{"compound": "SnClF3", "space_group": "I4_1/a, tetragonal", "method": "r²SCAN", "crystallographic density Dx [g cm⁻³]": 3.69, "E_coh [eV/atom]": 3.66}
{"compound": "WTeSe", "space_group": "P31c, trigonal", "method": "rev-vdW-DF2", "interlayer slip barrier per unit area [meV Å⁻²]": 0.23, "sliding barrier ΔE_slide (larger value if there are two inequivalent gaps) [meV Å⁻²]": 0.23}
{"compound": "Sr4Sm4Ga3AlO16", "space_group": "P4mm, tetragonal", "method": "r2SCAN, over all directions", "electron effective mass [m_e]": 0.44}
{"compound": "BaNiP2O7 (barium nickel pyrophosphate)", "space_group": "P2_1/c, monoclinic", "method": "r2SCAN+U", "crystallographic density Dx [g cm⁻³]": 4.16, "energy relative to competing phases [meV per atom]": 11}
{"compound": "KLa7Pt2Rh2Te6", "space_group": "P-3m1, trigonal", "method": "r2SCAN+rVV10", "volume per atom [Å³ per atom]": 30.5}
{"compound": "BiCd2Br2", "space_group": "P21/c", "method": "r2SCAN+D4", "crystallographic density Dx [g cm⁻³]": 5.90, "energy relative to competing phases [meV per atom]": 69}
{"compound": "Th2Mg2C3", "space_group": "I213", "method": "r2SCAN+rVV10", "enthalpy of formation [eV/atom]": 0.01}
{"compound": "Ga2Se5", "space_group": "C2/m, monoclinic", "method": "vdW-DF-cx", "crystallographic density Dx [g cm⁻³]": 5.23, "energy relative to competing phases [meV per atom]": 12}